Simulation summary

At the GLLB-SC level, xenon (space group P6_3/mmc) (external pressure of 2 GPa) shows an electron band mass of 0.35 m_0.

At the AM05 level, Rh2CoGe (space group I4/mmm) (at the lattice parameters of Rh2CoPb) shows a total magnetic moment per atom of 0.61 μB per atom.

According to HSE06+D3, YZnPSe (space group R-3m) (at the lattice parameters of YZnPS) has a mean nearest-neighbor separation of 2.562 Å and a mean distance between the selenium site and the 3 closest atoms of 2.703 Å.

According to r2SCAN meta-GGA, InB6N4As3 (space group Imm2) ((010) biaxial strain, ε = -2.4%) has a near-Fermi-level density of states (DOS, window half-width ≈ 0.4 eV) of 0.057 states/eV per atom, an energy relative to the unstrained structure of 18.60 meV atom⁻¹ and a mean in-plane stress σ∥ (positive = tensile) of -12.13 GPa.

According to r2SCAN meta-GGA, Ti3SiB (space group Cmcm) has a near-Fermi-level density of states (DOS, window half-width ≈ 0.2 eV) of 0.642 states/eV per atom, an isotropic shear modulus μ (Hill approximation) of 70.42 GPa, a modulus of elasticity (Hill average) of 182.9 GPa, a Voigt-Reuss-Hill Poisson ratio ν_VRH of 0.298, a polycrystalline longitudinal sound velocity of 7.569 km s⁻¹ and an aggregate shear-wave velocity VS of 4.057 km s⁻¹.

According to SCAN, Pb5Te2I6 (space group C2/m) has a calculated direct gap Eg,dir of 1.521 eV.

According to SOGGA, NiAgPt5 (space group R3m) (remark: doubtful: it includes the strain energy of another functional's geometry) has an enthalpy of formation of 0.05 eV/atom.

According to PBEsol+U, Sr2UCdO6 (space group Fm-3m) has a mean atomic volume of 15.4 Å³/atom.

According to DFT (PBEsol), Ga2AlAs3 (space group C222) has a calculated E_gap of 0.84 eV.

According to r2SCAN meta-GGA, Pt6Cu8SnPb (space group P-1) (-1.5% biaxial strain parallel to (001), zero out-of-plane strain) has a calculated E_gap of 0.00 eV.

At the PET-OMat-S (machine-learned potential) level, K3TeF (space group Pm-3m) shows a mean atomic volume of 30.3 Å³/atom.

At the DFT (PBEsol) level, In5Al3As4Sb4 (space group R3m) shows an enthalpy of formation of -0.15 eV/atom.